{"compound": "WC-type ruthenium monoboride", "system": "indium at the ruthenium position, 1 out of 18", "method": "PBEsol", "density of states within about 0.4 eV of the Fermi energy [states/eV per atom]": 0.324}
{"compound": "Hf2CoNi6", "space_group": "C2/m", "method": "PBEsol+DMFT", "theoretical electronic band gap [eV]": 0.00}